DFT results

GGA-PBEsol predicts that SrZnSb in C2/m has a m_e* of 0.34 mₑ.
GGA-PBEsol gives Na₄TlI₅ in Immm, #71 (remark: doubtful) a m_e* of 0.36 mₑ.